Computed values

With r2SCAN, we obtain for ordered Hf0.5Zr0.5B2(10-13) surface (P6/mmm, no. 191) a work function of 4.0 eV.
With r2SCAN, we obtain for the (10-14) surface of CaCu2Al (R-3m) a work function of 3.6 eV.
With PBEsol, we obtain for Ba2Pd(210) surface (P4/mmm, no. 123) a work function of 2.5 eV.
With PBEsol, we obtain for the (11-21) surface of ReB (P-6m2) a work function of 4.3 eV.
With r2SCAN, we obtain for RuAsP(110) surface (Pmn2_1, no. 31) a work function of 4.9 eV.
With r2SCAN, we obtain for Ca6RuBi2(10-1) surface (P2_1/c, no. 14) a work function of 2.8 eV.
With r2SCAN+rVV10, we obtain for the (110) surface of SmBi3 (Pm-3m) a work function of 4.1 eV.
Calculations on TiIr2Zn(110) surface (Fm-3m, no. 225) with r2SCAN yield a work function of 4.8 eV.
Calculations on the (0001) surface of Th2CH2 (P-3m1) with r2SCAN+D4 yield a work function of 3.1 eV.
With r2SCAN, we obtain for the (001) surface of FeNi2 (I41/amd) a work function of 4.7 eV.
Calculations on the (0001) surface of Co6Ni9Ga (R-3m) with r2SCAN yield a work function of 4.9 eV.
With r2SCAN, we obtain for the (0001) surface of Zr3Nb2Ge3 (P63/mcm) a work function of 3.5 eV.